Computed values

TaAgS2 (P63/mmc), (10-10) surface, 5.7 Å film / SevenNet-l3i5 (machine-learned potential) / γ$_{surf}$: 0.91 J/m2
Ba$_{2}$Se$_{3}$ (I4$_{1}$md), (110) surface plane, 12.8 Å thick film / rev-vdW-DF2 (remark: doubtful: it includes the strain energy of another functional's geometry) / γ$_{surf}$: 0.48 J/m2
MnPt$_{2}$Al (P4/mmm), (110) surface plane, 12.1 Å thick film / DFT (PBEsol) (remark: not the ground state) / γ$_{surf}$: 1.84 J/m2
Li$_{2}$BaSrBi$_{2}$ (P$\bar{3}$m1), (11$\bar{2}$0) surface plane, 9.9 Å thick film / DFT (r2SCAN) / γ$_{surf}$: 0.58 J/m2
Sc2FeIn (P4/mmm), (110) surface, 9.0 Å film / DFT (PBEsol) (remark: doubtful) / γ$_{surf}$: 1.64 J/m2
CsRb4Br5 (I4/mmm), (110) surface, 3.5 Å film / PET-OMat-S (machine-learned potential) / γ$_{surf}$: 0.10 J/m2
MgLaGa2Al (I-4m2), (100) surface, 8.6 Å film / r²SCAN+SOC (remark: doubtful: it includes the strain energy of another functional's geometry) / γ$_{surf}$: 1.14 J/m2
LiCaBi (Pnma), (100) surface plane, 15.4 Å thick film / DFT (LDA) (remark: doubtful: it includes the strain energy of another functional's geometry) / γ$_{surf}$: 0.95 J/m2
Rb$_{4}$IrO$_{4}$ (C2/m), (010) surface plane, 6.5 Å thick film / DFT (PBEsol) / γ$_{surf}$: 0.42 J/m2
CuInSn (F$\bar{4}$3m), (110) surface plane, 8.9 Å thick film / PET-OMAD-S (machine-learned potential) / γ$_{surf}$: 0.68 J/m2
CoPt5Ni6 (Immm), (001) surface, 16.8 Å film / DFT (r2SCAN) / γ$_{surf}$: 2.16 J/m2
Sc$_{2}$ZrO (P6$_{3}$/mmc), (11$\bar{2}$0) surface plane, 7.9 Å thick film / HISS (remark: doubtful: it includes the strain energy of another functional's geometry) / γ$_{surf}$: 1.42 J/m2
WMoCr (P4/nmm), (100) surface plane, 7.6 Å thick film / mBEEF (remark: doubtful: it includes the strain energy of another functional's geometry) / γ$_{surf}$: 3.45 J/m2
LiGaO$_{2}$ (I$\bar{4}$2d), (110) surface plane, 7.9 Å thick film / DFT (r2SCAN) / γ$_{surf}$: 1.44 J/m2
Ba3Pb5 (Cmcm), (110) surface, 14.0 Å film / SG4 (remark: doubtful: it includes the strain energy of another functional's geometry) / γ$_{surf}$: 0.46 J/m2
Al$_{2}$BP$_{3}$ (Imm2), (100) surface plane, 9.0 Å thick film / DFT (PBEsol) / γ$_{surf}$: 0.94 J/m2
MgMnGe (P4/nmm), (100) surface plane, 7.7 Å thick film / DFT (r2SCAN) (remark: doubtful: it includes the strain energy of another functional's geometry) / γ$_{surf}$: 1.25 J/m2
Rh$_{3}$Al$_{4}$ (R$\bar{3}$m), (10$\bar{1}$1) surface plane, 10.7 Å thick film / r²SCAN+D3(BJ)-ATM / γ$_{surf}$: 2.19 J/m2
Y$_{2}$PtTe (R$\bar{3}$m), (11$\bar{2}$0) surface plane, 10.2 Å thick film / SevenNet-0 (machine-learned potential) / γ$_{surf}$: 0.80 J/m2
Cs$_{2}$PuO$_{2}$Cl$_{4}$ (C2/m), (001) surface plane, 5.9 Å thick film / vdW-DF2 (remark: doubtful: it includes the strain energy of another functional's geometry) / γ$_{surf}$: 0.14 J/m2
La$_{3}$NPBi (P2$_{1}$/m), (010) surface plane, 6.5 Å thick film / DFT (r2SCAN) / γ$_{surf}$: 1.01 J/m2
MgScCu$_{2}$Ga$_{2}$ (P$\bar{3}$m1), (11$\bar{2}$0) surface plane, 8.5 Å thick film / PET-OMat-S (machine-learned potential) / γ$_{surf}$: 1.28 J/m2
V$_{2}$AlC (R3m), (11$\bar{2}$0) surface plane, 4.3 Å thick film / PET-MAD-S 1.6 (machine-learned potential) / γ$_{surf}$: 2.85 J/m2
CrSbS$_{3}$ (Pnma), (001) surface plane, 6.3 Å thick film / mBEEF (remark: doubtful: it includes the strain energy of another functional's geometry) / γ$_{surf}$: 0.07 J/m2
WRu$_{3}$ (I4/mmm), (100) surface plane, 3.8 Å thick film / DFT (r2SCAN) / γ$_{surf}$: 3.24 J/m2
Y$_{3}$Pd$_{2}$ (P4/mbm), (100) surface plane, 11.5 Å thick film / HISS (remark: doubtful: it includes the strain energy of another functional's geometry) / γ$_{surf}$: 1.19 J/m2
MnIr4 (I4/m), (001) surface, 5.7 Å film / DFT (PBEsol) (remark: not the ground state) / γ$_{surf}$: 3.22 J/m2
Hg$_{2}$Zn$_{2}$SeTe$_{3}$ (P3m1), (11$\bar{2}$0) surface plane, 10.9 Å thick film / PET-OMAD-S (machine-learned potential) / γ$_{surf}$: 0.18 J/m2
Co$_{2}$Ni$_{2}$InSb (P$\bar{6}$m2), (11$\bar{2}$0) surface plane, 8.5 Å thick film / hybrid DFT (HSE06) (remark: not the ground state; doubtful: it includes the strain energy of another functional's geometry) / γ$_{surf}$: 0.93 J/m2
Mg8Au3Sn2 (Cmmm), (010) surface, 20.5 Å film / DFT (r2SCAN) / γ$_{surf}$: 0.86 J/m2
ZrNi$_{5}$B$_{2}$ (Immm), (100) surface plane, 8.4 Å thick film / DFT (r2SCAN) / γ$_{surf}$: 2.64 J/m2
NiTeS2 (R-3m), (11-20) surface, 6.8 Å film / MACE-MPA-0 (machine-learned potential) / γ$_{surf}$: 0.35 J/m2